Calculated properties

formula; space group; case; theory; remark; result; measured
K3AuSe2; R-3c; neutral Se-on-Au antisite, 24-atom cell; AM05; -; "theoretical maximum bandgap in the neighbourhood of the Fermi energy 2.151 eV; theoretical energy gap between occupied and unoccupied states 0.000 eV"; -
cesium tetrachloroferrate(III); Pnma; neutral Fe vacancy defect (v_Fe), supercell size: 24 atoms; HSE06 hybrid DFT; doubtful: the moment doesn't fit the electron count, so bands are partly filled on this k-mesh; "theoretical maximum bandgap in the neighbourhood of the Fermi energy 1.498 eV; theoretical energy gap between occupied and unoccupied states 0.000 eV; net spin magnetisation per cell 15 μB; highest spin magnetic moment among all atomic sites 3.890 μB"; -
PdGeS3; C2/m; Ga substituting for Ge, 1 in 6; r2SCAN+rVV10; -; "theoretical maximum bandgap in the neighbourhood of the Fermi energy 1.178 eV; theoretical energy gap between occupied and unoccupied states 0.000 eV"; -
BaCuBi; P6_3/mmc; -; HSE06 hybrid DFT; -; "theoretical maximum bandgap in the neighbourhood of the Fermi energy 0.269 eV; theoretical energy gap between occupied and unoccupied states 0.269 eV"; -
B1 zinc oxide; -; neutral Zn vacancy defect (v_Zn), supercell size: 32 atoms; HSE06 hybrid DFT; -; "theoretical maximum bandgap in the neighbourhood of the Fermi energy 2.255 eV; theoretical energy gap between occupied and unoccupied states 0.000 eV; net spin magnetisation per cell 2 μB; highest spin magnetic moment among all atomic sites 0.135 μB"; undoped ZnO (wurtzite, P63mc): band gap = 3.37 eV
Ga3AsSb2; Pmm2; -; HSE12s; -; "theoretical maximum bandgap in the neighbourhood of the Fermi energy 0.651 eV; theoretical energy gap between occupied and unoccupied states 0.651 eV"; -
BaCo2F6; P-31m; Mn-for-Co substitution (Mn_Co), 1 of 6 replaced; AM05; doubtful; theoretical maximum bandgap in the neighbourhood of the Fermi energy 1.092 eV; -
gurimite (barium orthovanadate); -; Cr-for-vanadium substitution (Cr_V), 1 of 4 replaced; PBEsol+U; -; "theoretical maximum bandgap in the neighbourhood of the Fermi energy 2.148 eV; theoretical energy gap between occupied and unoccupied states 0.000 eV"; undoped Ba3V2O8 (rhombohedral, R-3m): optical gap = 4.0 eV (fundamental absorption boundary, optical absorption)